DFT results

We ran PBEsol on a (110)-cut slab of MoMnAs (thickness ≈ 8 Å, indices referred to the ordered cell) and found that its largest spin moment on one atom is 1.186 μB.
We ran PBEsol on V₄GaS₈ (0 0 1) (space group F4̄3m) (film thickness 9.5 Å) and found that its surface energy is 0.4 J/m2.
When ZrSn₂Se₃Te₃ (space group Cm) is calculated with rVV10, the lattice constant a is 6.936 Å, the lattice constant b is 3.999 Å, the lattice constant c is 19.16 Å, the density is 5.927 g/cm³, the mean distance to the nearest neighbour is 2.870 Å and the mean distance from Sn to its 6 nearest neighbours is 2.853 Å.
When Au₂Cu₈Ge (space group C2/m) is calculated with PBEsol, the lowest optical phonon at the zone centre (negative if imaginary) is 52.53 cm⁻¹.
When Sc6OsTe2 (space group P-62m) is calculated with PBEsol, the density of states within about 0.4 eV of the Fermi level is 0.932 states/eV per atom.
We ran HSEsol on orthorhombic BeSiN2 (space group Pna21) and found that its calculated widest gap near the Fermi level is 6.380 eV and its calculated gap between filled and empty levels is 6.380 eV.
When LaAu₃Ge (space group Cm) is calculated with PBEsol, the volume is 21 Å³/atom.
We ran WC on K₂SBr₃Cl₃ (space group Fmm2) (remark: doubtful) and found that its hole mass (harmonic mean over directions) is 0.968 m_e.